First-principles data

Within DFT (PBEsol), Ca4YSe5 [No. 87] is found to have an incompressibility of 59 GPa. A Cd-on-Zn substitution in Ca3Cu2Zn2Sb4 [No. 164] (1 in 6) was studied in SevenNet-l3i5 (machine-learned potential), where its energy of substitution equals 0.1 eV. Ti3CoAl8 [P2/m] was studied in DFT (r2SCAN), where its electronic density of states near the Fermi level (within about 0.4 eV) equals 0.451 states/eV per atom. Within DFT (PBEsol), a (110) film of Sr4ZnIn (about 8 Å thick, with Al for the outermost In) is found to have a work function Φ of 2.8 eV. Within DFT (PBEsol), Sn3GeO8(0 1 0) [No. 71] (9.9 Å film) is found to have an E_vac − E_VBM of 7.2 eV. Ca3MgC6 [No. 6] was studied in PET-MAD-S 1.6 (machine-learned potential) (remark: doubtful: the cell and its end members may not have kept one structure), where its formation energy referenced to the Pnnm phases of Mg2C3 and Ca2C3 equals 10.16 meV per atom. Within SevenNet-0 (machine-learned potential), KReCl6 [Fm-3m] is found to have a Poisson's ratio ν_H in the Hill approximation of 0.311, a polycrystalline P-wave velocity of 2.420 km s⁻¹, a polycrystalline transverse sound velocity of 1.268 km s⁻¹ and a Θ_D (elastic) of 121.3 K. Within r²SCAN+SOC, Nb6WRh(1 0 0) [No. 139] (6.8 Å film) (remark: doubtful: it includes the strain energy of another functional's geometry) is found to have a surface energy σ of 2.5 J/m2. Within OFR2, Ni4Te3SO4 [No. 107] is found to have a net spin moment of 0.2 μB/atom. Within hybrid DFT (HSE06), ScNbPt2Sn2(1 0 0) [No. 31] (4.4 Å film) is found to have a calculated direct gap E_g,dir of 0.478 eV. RuCo2Al [No. 225] was studied in DFT (r2SCAN), where its incompressibility equals 207 GPa. A neutral Au vacancy in Ba5RhAu2 [No. 55] (32-atom cell) was studied in hybrid DFT (HSE06), where its electronic density of states near the Fermi level (within about 0.4 eV) equals 0.588 states/eV per atom.